According to r2SCAN on HSE06 geometries, Cr on Si's site in Si2N2O (Cmc21) (charge -2, spin 2, about C1 symmetry, nucleus: Si with 1 O at 1.58 Å and 3 N at 1.74 to 1.75 Å, 2.98 Å from the atom with the most spin) has a net spin on the atom (in its Voronoi cell) of 0.017 electrons.
At the DD-r2SCAN level, W at the Hf position next to an O vacancy (W_Hf–V_O) in monoclinic HfO₂ (P2₁/c, no. 14) (O site surrounded by 4 Hf atoms averaging 2.20 Å away, m_tot(q = +2) = 2 μB, m_tot(q = +1) = 1 μB, q = +2 not in its ground-state configuration) (remark: the host also self-traps holes; such values missed their lab check) shows a vertical emission energy if radiative (hole capture at charge +1) of 2.49 eV and a vertical photoionization energy (hole release from charge +2) of 4.71 eV.
According to PBEsol on r2SCAN geometries, vacancy-mediated Fe diffusion in OsAl (Pm3̄m, no. 221) (substitutional on the Al site, paired with V_Al) (remark: not checked against measurements; activation energies built on it missed their lab check) has a migration barrier (in all three dimensions) of 4.28 eV and a top of the highest hop in which the guest moves (above the lowest guest-vacancy pair) of 4.83 eV.
According to r²SCAN, interstitial Bi in amorphous W₆₄B₂₀N₁₆ (atom relaxed after insertion at the largest voids, unweighted mean over sites) (remark: a learned potential made the glass) has a Bader charge of Bi (at the easiest hop's saddle) of 0.06 e, a Bader volume of Bi (at the easiest hop's saddle) of 21.7 Å³, a magnetic moment of Bi (at the easiest hop's saddle) of 0 μB and a distance from Bi to its nearest atom (at the easiest hop's saddle) of 2.48 Å.
At the RPBE level, Bi/β-Mo₂N(001) (single adatom, clean surface) (not reacted with the substrate) (remark: the same calculation in r2SCAN+rVV10 missed its lab check) shows a binding energy against the free atom (positive if bound) of 3.39 eV.
At the r2SCAN molecular dynamics level, the recoil ejection of SO2 from the surface of monolayer MoS₂ decorated with O at 11.5 per nm² (SO₂ given 2.747 eV along the outward surface normal as one unit, bound by 2 S-O bonds, S 3.55 Å beneath the top atom, 1.40 nm² cell, T = 0 K, one MD run, leaving fragment counted as the kicked atoms and any ligands that stayed on them, without those that detached) (remark: may be off, as the trajectory didn't conserve energy well) shows a magnetic moment within the departing fragment's atomic spheres (at 20.04 fs) of 0.00 μB, a magnetic moment within the departing fragment's atomic spheres (at 50.04 fs) of 0.01 μB, a magnetic moment within the departing fragment's atomic spheres (at 98.04 fs) of 0.00 μB, a magnetic moment within the departing fragment's atomic spheres (at 161.04 fs) of 0.00 μB, a magnetic moment within the departing fragment's atomic spheres (at 227.04 fs) of 0.00 μB and a magnetic moment within the departing fragment's atomic spheres (at 302.03 fs) of 0.00 μB.
According to HSE06 on r2SCAN geometries, an H atom (neighbours In at 1.73 Å (which has 3 O), In at 2.08 Å (5 O); nearest O at 2.40 and 2.80 Å) at an O vacancy with one H 3.5 Å away (charge -1; as H on metal; the missing O was bonded to 3 In and 1 Zn; the metals nearest to the vacant site are Zn at 1.5 Å, Zn at 1.7 Å, Zn at 1.8 Å, Zn at 2.4 Å and Zn at 3.2 Å) in amorphous-phase InGaZnO₄ (remark: such values missed their lab check, which had only other elements; a learned potential made the glass; metals trap two of the electrons, and in HSE06 such forms are almost never as stable as charge +1; includes a lasting rearrangement of the glass) has a quadrupole coupling C_Q of ²H of 0.076 MHz and a field-gradient asymmetry η of 0.08.
At the RPBE at r2SCAN's lattice level, Mn at the Ga position next to an interstitial Be atom (Mn_Ga–Beᵢ) in GaN (charge +1, Cs symmetry, local vibrational mode: the 2nd highest of 7) shows a harmonic wavenumber of 788 cm-1.
At the TASK on r2SCAN geometries level, α-Ga₂O₃:In (R-3c) with In_Ga on 3.12% of Ga sites, 1.3×10²¹ cm⁻³ (neutral dopants arranged periodically, fixed undoped r2SCAN cell, without spin-orbit interaction) (remark: not checked against measurements) shows a number of free carriers per dopant in the host's bands of 0.00.
At the PBEsol on HSE06 geometries level, Sn on Hf's site in HfSiO4 (I41/amd) (charge -1, spin 1/2, about D2d symmetry, nucleus: Si with 4 O at 1.61 to 1.63 Å, 3.65 Å from the atom with the most spin, mean of 4 alike) (remark: this charge is never the stable one) shows a net spin on the atom (in its Voronoi cell) of 0.006 electrons.
At the r²SCAN level, crystalline InGaZnO₄ (R3m) at a substitutional La doping level of 1.4×10²¹/cm³ (In-site fraction 11.1%) (Ga–Zn layer-segregated crystal, periodically repeated neutral dopant, fixed undoped r2SCAN cell, mirror-only (m) site) (remark: not checked against measurements; the cell's shape limits the site symmetry) shows a mean nearest-neighbor distance of La of 2.381 Å, a shortest nearest-neighbor distance of La of 2.369 Å, a longest nearest-neighbor distance of La of 2.391 Å, a displacement of La from the lattice site of 0.00 Å and a mean nearest-neighbor distance of the replaced atom in the undoped host of 2.188 Å.
At the r²SCAN level, Ti on Si's site next to a vacancy of C in 4H-SiC (P63mc) (4H polytype, charge -2, on the C site with 4 Si at 1.88 to 1.90 Å and the Si site with 4 C at 1.88 to 1.89 Å) shows a Bader charge of C (mean over 2 atoms 3.6 Å from the defect's centre) of -2.70 e.